Calculated properties

Calculations on a free-standing (110) film of 8 cation layers cut from monoclinic (P21/c) HfO2 (with 1 NH3 taken up on each face per 38 Å² cell) with r2SCAN+rVV10 (remark: not checked against measurements; sensitive to the arrangement of H; the k-mesh can miss a band edge) yield an electron affinity (from the bulk band edge, mean of both faces) of 0.30 eV. With RPBE//rev-vdW-DF2, we obtain for the surface reaction CH3CCCCH3(ads) + O(ads) → CH3CCCCH2(ads) + OH(ads) on Mo(110) an activation barrier from the separately adsorbed reactants of 1.57 eV. Calculations on an N dangling bond (backed by two Si) near the interface of Si3N4 on Si(001) (0.5 Å into the amorphous Si3N4 from interface 2, total charge 0, reaction: N• + H2 → N-H + H) with r²SCAN (remark: one path at one site in one model; the released atom ends up bonded, not free; a carrier stays in the bands, so the reacting atoms have another charge; only H's modes are counted; not checked against measurements) yield a zero-point correction to the forward barrier (with hydrogen) of -0.078 eV, a zero-point correction to the forward barrier (with deuterium) of -0.055 eV, a zero-point correction to the reverse barrier (with hydrogen) of -0.193 eV, a zero-point correction to the reverse barrier (with deuterium) of -0.137 eV, a zero-point correction to the reaction energy (with hydrogen) of 0.115 eV and a zero-point correction to the reaction energy (with deuterium) of 0.081 eV. With r²SCAN, we obtain for an O atom (bonded to 2 Ga and 1 Zn; 3.13 Å from the defect) at an O vacancy (charge +2; the missing O was bonded to 3 Ga; nearest metals Ga at 2.0 Å, Ga at 2.2 Å, Ga at 2.4 Å, Zn at 3.1 Å and Ga at 3.1 Å) in non-crystalline Ga-Zn oxide of metal composition Ga:Zn = 2:1 (remark: such values missed their lab check; a learned potential made the glass) a quadrupole coupling C_Q of ¹⁷O of 4.66 MHz and a field-gradient asymmetry η of 0.33. With HSE06 on r2SCAN+rVV10 geometries, we obtain for N_O at the 180° domain wall on (100) in polar orthorhombic HfO2 (space group Pca2_1) (same tetragonal distortion in both domains, no polar-layer offset, q = -1, defect at nonpolar parent coordinates (0.25, 0.25, 0.25), 4-coordinate O site, 51 Å² of DW per defect) (remark: not checked against measurements; the fixed cell favours places midway through a step; uncorrected for its images' field, which can attract the wall) a binding energy to the wall (positive if they attract) of 0.085 eV. With optB88-vdW on rev-vdW-DF2 geometries, we obtain for an ordered monolayer of the carboxylic acid C13H10O2 (R-COOH → RCOO* + H*, R = biphenyl-4-yl, H* on a surface anion) on bare anatase TiO2(101) (2.58 molecules per nm², 1 per cell) (remark: this kind of calculation missed its lab check; such changes were mostly too negative) a change in work function on coating (the step in the vacuum level, with no band bending) of -1.35 eV. Calculations on gaseous InMe2(GeH3) (name: (germyl)dimethylindium) with binary-encounter-Bethe (BEB) theory on Hartree-Fock orbitals with an ωB97M-V threshold (remark: not checked against measurements) yield an electron-impact ionization rate coefficient (Maxwellian electrons, kT = 2 eV) of 5.6e-16 m³/s, an electron-impact ionization rate coefficient (Maxwellian electrons, kT = 3 eV) of 4e-15 m³/s, an electron-impact ionization rate coefficient (Maxwellian electrons, kT = 5 eV) of 2.4e-14 m³/s and an electron-impact ionization rate coefficient (Maxwellian electrons, kT = 10 eV) of 1.1e-13 m³/s. With r2SCAN+rVV10 on r2SCAN geometries, we obtain for cleavage fracture along a (111) sheet of F_i defects in cubic Si (Fd-3m) (F areal density 1.95 nm⁻², i.e. 1 per 4 in-plane primitive cells, uncharged cell, interlayer spacing 2.36 Å at the cut) (remark: not checked against measurements; may depend on the slab's thickness; less certain, as the guest may lift the face's reconstruction) a change in the relaxed work of separation per F atom (its segregation energy from the crystal to the new surface, negative if it embrittles) of -3.03 eV, a relative change in the relaxed work of separation (from the pure crystal's) of -28.7 % and a relaxed work of separation (both faces together) of 2.35 J/m². With ωB97X-D3(BJ), we obtain for the transition state of the gas-phase reaction Si(OCH3)3(CH2CH2CH3) + Si(NH2)4 → Si(NH2)3(NHSi(OCH3)2(CH2CH2CH3)) + CH3OH (singlet path; second reactant: a molecular model of an amino group; surface modeled: silicon nitride) a H-O distance (forming bond) of 1.24 Å and a H-O Mayer bond order (forming bond) of 0.42. Calculations on the gas-phase dissociative electron attachment e⁻ + NMe2Pr → nPr⁻ + NMe2 (parent molecule: N,N-dimethylpropylamine) with ωB97M-V//ωB97X-D3(BJ) (remark: not checked against measurements) yield a thermochemical threshold energy at 0 K of 3.35 eV. Calculations on Pt substituting for W at the unstable stacking fault for 1/2[1-11] slip on (110) in cubic W (Im-3m) with r²SCAN yield a Bader charge of Pt (on the site nearest the fault plane) of -1.28 e, a distance from Pt to its nearest atom (on the site nearest the fault plane) of 2.712 Å, a Bader charge of Pt (far from the fault) of -1.28 e, a distance from Pt to its nearest atom (far from the fault) of 2.78 Å and a relaxation volume (far from the fault) of -0.2 Å³. With harmonic transition-state theory on RPBE//rev-vdW-DF2, we obtain for the reaction Mo((CH3)3CN)* → Mo* + (CH3)3CN* on Si-terminated tetragonal MoSi2(112) (remark: a much lower path may exist) a log10 of the forward rate constant in s⁻¹ (200 °C) of -7.7, a log10 of the forward rate constant in s⁻¹ (300 °C) of -4.2, a log10 of the forward rate constant in s⁻¹ (400 °C) of -1.7 and a log10 of the backward rate constant in s⁻¹ (300 °C, per site at unit coverages) of 2.1.